First-principles data

Compound, Symmetry, Case, Functional, Remark, Result
the gas-phase dissociative electron attachment e⁻ + Ni(OH)(acac) → Ni(acac) + OH⁻, -, acac: acetylacetonato, B2GP-PLYP-D3(BJ)//ωB97X-D3(BJ), not checked against measurements, thermochemical onset at 0 K 1.33 eV
Mg solute atom at the Σ9 (221) symmetric tilt grain boundary about the [1-10] axis in body-centred cubic Mo, -, "replacing Mo at the most compressed boundary site, coverage of one solute atom per 0.89 nm²", r²SCAN, this method missed its lab check, segregation energy relative to a substitutional site in bulk Mo (negative = favorable segregation) -0.16 eV
"TiSi₂(001) (Strukturbericht C54, clean surface)", -, "Ru atom (bonded to 4 O, and to Si of the surface) of intact adsorbed RuO4, surface coverage 0.64 nm⁻²", r²SCAN+rVV10, "the thin slab distorts; the surface is metastable, as it has a lower form; partly dissociated, with a bond stretched by over 18%; at best metastable, as a reacted form is lower; a bond of the surface opens", smallest bonded Ru–O distance 1.98 angstrom; Ru-O bond length (max) 2.11 angstrom; Ru–Si bond length to the surface 2.25 angstrom; height above the topmost non-hydrogen atom of the adsorbate-free surface 1.4 angstrom
unsupported (210) nanosheet comprising 3 cationic layers of antipolar Pbca-Hf₀.₅Zr₀.₅O₂, -, "indices in the a, b, c = 10.0, 5.2, 5.1 Å setting, Hf/Zr alternating plane by plane, adsorbate-free", r²SCAN+rVV10, not checked against measurements; it may have no barrier to the lower form; only metastable; the k-mesh can miss a band edge, electron affinity measured from the bulk E_C to the mean of the two surface vacuum levels 1.60 eV
vacuum-separated HfO₂ (011) slab containing 8 cation layers and constructed from the monoclinic structure (space group P21/c), -, after adsorption of 3 HCl per 37 Å² on each of the two surfaces, r²SCAN+rVV10, not checked against measurements, "effective co-ordination number of cation layer 1, counting inwards from each face and averaging the two 6.0; effective co-ordination number of cation layer 2, counting inwards from each face and averaging the two 6.7; effective co-ordination number of cation layer 3, counting inwards from each face and averaging the two 6.7; effective co-ordination number of cation layer 4, counting inwards from each face and averaging the two 6.7"
cubic Ru-Al compound RuAl, "Pm-3m, cubic", "vacancy-mediated Ag diffusion, replacing ruthenium, with a ruthenium-site vacancy as its partner", optB86b-vdW on r²SCAN geometries, not checked against measurements; an upper bound; activation energies built on it missed their lab check, migration energy for three-dimensional diffusion 2.31 eV; energy of the highest solute–vacancy exchange transition state above the lowest-energy solute–vacancy pair 1.64 eV
elementary step *SiHN(C(CH₃)(NCH(CH₃)₂))(CH(CH₃)₂) → *SiH + *iPr-amd on the Si termination of NiSi₂(111), -, "iPr-amd: N,N'-diisopropylacetamidinate", harmonic transition-state theory on rev-vdW-DF2, this method missed its lab check on barriers; the saddle has no imaginary mode on a rigid slab; the saddle is mainly another motion than the bond's breaking, "decadic logarithm of the forward rate coefficient in s⁻¹ at 200 °C 5.3; decadic logarithm of the forward rate coefficient in s⁻¹ at 300 °C 6.6; decadic logarithm of the forward rate coefficient in s⁻¹ at 400 °C 7.5; log10 of the reverse rate constant in s⁻¹ at 300 °C, per site at unit coverages 5.2"
HCl + Si(OH)₂(SiH₃)₂ → SiCl(OH)₂(SiH₃) + SiH₄ (in water), -, "undissociated solutes at 1 mol L⁻¹ in pure water, no explicit solvent molecules", DLPNO-CCSD(T)/CBS//B3LYP-D4 plus ωB97M-V/SMD solvation, checked against only a few measurements, Gibbs free energy of reaction at 25 °C -119.1 kJ mol⁻¹
otherwise H-passivated Si(110) surface, -, "reaction SiF4(g) → SiF3* + F* (dissociative adsorption) at two bonded surface atoms (bare Si and bare Si), lateral cell size 1.25 nm²", HSE06-D3(BJ)//r²SCAN+rVV10, "its k-points omit Γ, so the gap may be too wide", calculated band gap of the thin slab before the reaction step (surface states included) 1.40 eV; position of the slab's highest filled level on the vacuum scale prior to the reaction step -5.35 eV; lowest unoccupied energy level of the starting slab with respect to vacuum -3.95 eV; calculated band gap E_g of the thin slab with surface states at the transition-state geometry 2.08 eV; calculated band gap of the thin slab with adsorbed products (surface states included) 2.50 eV
gaseous Co(NH2NH)Cl, -, -, ωB97M-V//ωB97X-D3(BJ), -, ground-state multiplicity 4
reaction of HF₂⁻ with the SiGe oxide model cluster GeF₃-OSiH₃ in water that breaks the Ge–O bond, -, "3 additional explicit H₂O, etchant at 1 mol L⁻¹, associative reaction path", ωB97M-V/SMD//B3LYP-D4, this method missed its lab check, free energy of the product complex with respect to the isolated reactants at 25 °C -93.2 kJ mol⁻¹
cyclo[CH₂CH₂CH₂CH₂CH₂CH₂]* + * → cyclo[CH₂CH₂CH₂CH₂CH₂CH]* + H* over Ir(111), -, -, harmonic transition-state theory on RPBE//rev-vdW-DF2, "the reactant is unbound in this method, so this means little", decadic logarithm of the forward rate coefficient in s⁻¹ at 200 °C 5.1; decadic logarithm of the forward rate coefficient in s⁻¹ at 300 °C 6.5; decadic logarithm of the forward rate coefficient in s⁻¹ at 400 °C 7.5
"Mg and Si co-doped wurtzite AlN (8.33% and 8.33% of cation sites, respectively)", -, "(0001) thin film under +1% biaxial strain, one quasirandom Al₄₀Mg₄Si₄N₄₈ supercell", HSE06 on r²SCAN+rVV10 geometries, this method missed its lab check, calculated electronic band gap (counting any defect levels) 4.79 eV
"P42/nmc-phase Hf₀.₅Zr₀.₅O₂ whose cation sites are 3.12% Ca and whose O sites are 1.56% vacant, the vacancies compensating the dopant", -, "epitaxially strained to the (001) plane of the polar phase at -1% biaxial strain, in its own lowest-energy orientation, single Zr₁₆Hf₁₅CaO₆₃ SQS", r²SCAN+rVV10, not checked against measurements, calculated electronic band gap (counting any defect levels) 4.46 eV
amorphous SiO₂ with 4.1×10¹⁴ OH/cm², -, "trimethylaluminium adsorbed, slab cell with a surface area of 1.45 nm²", r²SCAN+rVV10, one patch of a glass that a learned potential made; the slab has a lower form, "supercell dipole moment change due to adsorption, positive when the positive end points to the vacuum -0.41 e Å; ZPE correction to E_ads 0.07 eV; harmonic adsorption entropy at 250 °C and 1 bar -191 J/(mol K)"
an isolated pair of neutral S and Rh atoms, -, "lowest electronic state found, the interaction energy over the bare nuclei's repulsion", scalar-relativistic r²SCAN, not checked against measurements, screening function Φ(R = 0.25 Å) 0.187; screening function Φ(R = 0.3 Å) 0.149; screening function Φ(R = 0.35 Å) 0.121; screening function Φ(R = 0.4 Å) 0.0967; screening function Φ(R = 0.45 Å) 0.0777; screening function Φ(R = 0.5 Å) 0.0633
zinc telluride (ZnTe), -, H dopant on a Te site (H_Te), HSE, -, minimum H–Zn interatomic distance in charge state +1 1.80 angstrom; off-center displacement of H (charge state +1) 0.97 angstrom; minimum H–Zn interatomic distance in charge state -1 1.67 angstrom; off-center displacement of H (charge state -1) 1.40 angstrom; minimum H–Zn interatomic distance in charge state -2 1.63 angstrom; off-center displacement of H (charge state -2) 1.54 angstrom
zinc-blende Si₀.₅Ge₀.₅, -, "complex formed by an O interstitial and an O interstitial (Oᵢ–Oᵢ), ordered alloy, charge state 0", r²SCAN, such values missed their lab check; one k-point can split like atoms by about 0.3 eV; the frozen core may make Si's shifts 10 to 20% too large, initial-state Si 2p core-level binding energy shift relative to the pristine crystal for an atom 4.1 Å from the defect center (higher value of 2 inequivalent site types at that distance) -0.01 eV
gaseous HfF4(AsH3), -, name: (arsine)tetrafluorohafnium, ωB97M-V//ωB97X-D3(BJ), -, As 4p contribution to the hole orbital after ionisation without geometry relaxation 58 %; F 2p contribution to the hole orbital after ionisation without geometry relaxation 17 %; H 1s contribution to the hole orbital after ionisation without geometry relaxation 10 %; As 4s contribution to the hole orbital after ionisation without geometry relaxation 10 %; root-mean-square orbital radius r_rms of the electron removed by vertical ionization 1.9 angstrom
"Li and Si co-doped wurtzite AlN (4.17% and 8.33% of cation sites, respectively)", -, "unstressed, disorder represented by a single Al₄₂Si₄Li₂N₄₈ quasirandom cell", r²SCAN+rVV10, this method missed its lab check, electromechanical coupling factor kt² 6.7 %
clean (111) surface of copper, -, "one impact of a neutral 5 eV H atom, perpendicular impact on a slab at 0 K, lateral offsets of 0.71 and 1.90 Å from two uppermost Cu atoms, depth positive below the highest host atom and negative above", r²SCAN molecular dynamics, "the total energy wasn't well conserved; one trajectory, not a mean; leaves out the loss to the electrons, which may be larger", kinetic energy carried by the projectile 9.8 fs into the trajectory 6.06 eV; kinetic energy carried by the projectile 11.7 fs into the trajectory 5.66 eV; kinetic energy carried by the projectile 13.5 fs into the trajectory 6.56 eV; kinetic energy carried by the projectile 15.9 fs into the trajectory 3.56 eV; kinetic energy carried by the projectile 17.9 fs into the trajectory 6.85 eV; kinetic energy carried by the projectile 19.6 fs into the trajectory 6.12 eV
Al₂O₃ on the cation-terminated In₀.₅Ga₀.₅As(001) surface, -, In atom (bonded to 3 As at 2.57 to 2.58 Å; 3.1 Å from the defect's centre; 3.7 Å into the In0.5Ga0.5As from the interface) at an As vacancy (charge +1; 1.9 Å into the In0.5Ga0.5As from the interface) in a stack, PBEsol ΔSCF on HSE06 geometries, atoms' shifts narrowly missed their lab check; one small model of the interface; the alloy is an ordered stand-in, "ΔE_B(In 3d), final-state component, referred to the average line inside the In₀.₅Ga₀.₅As in the defect-free structure -0.01 eV"
am-InGaZnO₄, -, "O atom (neighbours Zn at 2.02 Å (which has 4 O), In at 2.11 Å (5 O), In at 2.12 Å (5 O), In at 2.27 Å (5 O); 2.54 Å from the defect) at an O vacancy (charge +2; the missing O was bonded to 3 In; nearest metals In at 2.1 Å, In at 2.2 Å, In at 2.2 Å, Zn at 3.0 Å and In at 3.2 Å)", LAK on r²SCAN geometries, such values missed their lab check; a learned potential made the glass, ¹⁷O quadrupole coupling constant (C_Q) 2.55 MHz; η (EFG) 0.63
clean tungsten (110) surface, -, "reaction [C4H7O]* + Mo(NtBu)2(NMe2)2 → NMe2* + [C4H7O]Mo(NtBu)2(NMe2)* (Mo(NtBu)2(NMe2)2 = bis(tert-butylimido)bis(dimethylamido)molybdenum) at a full inhibitor layer of butanal (bound by butanal → C4H7O* + ½ H2; 4.0 per nm²), 1.48 nm² surface unit cell, gas-phase pressure of 10 Pa", transition-state theory on r²SCAN+rVV10, "not checked against measurements; a higher saddle may lie on the way; the product can fall back, so it assumes a further step that takes 1 s; the top may be a constrained point on the way into the layer; with estimated vibrations", "log10 of the net turnover frequency in s⁻¹ at 150 °C, neglecting competing reactions -39.7; log10 of the net turnover frequency in s⁻¹ at 250 °C, neglecting competing reactions -33.4; log10 of the net turnover frequency in s⁻¹ at 350 °C, neglecting competing reactions -30.0"